First-principles data

Calculations on Ti7Ru in I4/mmm, #139 with DFT-PBEsol yield a min. optical phonon freq. at Γ (imag. as negative) of 91.93 cm⁻¹.
Calculations on LaHfSbO6 in P312, #149 with SevenNet-0 (machine-learned potential) yield a min. optical phonon freq. at Γ (imag. as negative) of 100.1 cm⁻¹.
Calculations on LiSc4Ru2 in R-3m with PET-OMat-S (machine-learned potential) yield a min. optical phonon freq. at Γ (imag. as negative) of 94.08 cm⁻¹.
With rVV10, we obtain for C8H8BrNO2 in P21 (at 4 GPa) (remark: doubtful: the cell isn't fully relaxed) a min. optical phonon freq. at Γ (imag. as negative) of 42.85 cm⁻¹.
Calculations on Co6CdCu2Si3 in Cmmm, #65 with DFT-PBEsol yield a min. optical phonon freq. at Γ (imag. as negative) of 128.4 cm⁻¹.
With PET-OMat-S (machine-learned potential), we obtain for Ba2Ag2Pd2Sb3 in I-4m2, #119 a min. optical phonon freq. at Γ (imag. as negative) of 42.27 cm⁻¹.
Calculations on SbO2IF8 in P21/c (at 4 GPa) with rVV10 yield a min. optical phonon freq. at Γ (imag. as negative) of 57.87 cm⁻¹.
With DFT-PBEsol, we obtain for Ca4AsSe2Cl in I4/mmm, #139 a min. optical phonon freq. at Γ (imag. as negative) of 84.74 cm⁻¹.
Calculations on ordered Zr0.8Ti0.2Se in C2/m, #12 with SevenNet-0 (machine-learned potential) yield a min. optical phonon freq. at Γ (imag. as negative) of 45.28 cm⁻¹.
Calculations on Pd5Au in P4/mmm, #123 with DFT-PBEsol yield a min. optical phonon freq. at Γ (imag. as negative) of 64.17 cm⁻¹.
With MACE-MPA-0 (machine-learned potential), we obtain for CoPt2Zn in P4mm a min. optical phonon freq. at Γ (imag. as negative) of 73.38 cm⁻¹.
With MACE-MPA-0 (machine-learned potential), we obtain for Nb3Sb2 in R-3m a min. optical phonon freq. at Γ (imag. as negative) of 47.36 cm⁻¹.
With MACE-MPA-0 (machine-learned potential), we obtain for Sc4SiTe3 in Pm-3m, #221 a min. optical phonon freq. at Γ (imag. as negative) of 28.47 cm⁻¹.
Calculations on Nb3MnFe2 in P4/mmm with PET-OMat-S (machine-learned potential) yield a min. optical phonon freq. at Γ (imag. as negative) of 87.46 cm⁻¹.
With PET-MAD-S 1.6 (machine-learned potential), we obtain for Ti3NbSiC2 in Cmcm, #63 a min. optical phonon freq. at Γ (imag. as negative) of 126.2 cm⁻¹.
With DFT-r2SCAN, we obtain for Ti6CoPd in Pm-3, #200 a min. optical phonon freq. at Γ (imag. as negative) of 107.7 cm⁻¹.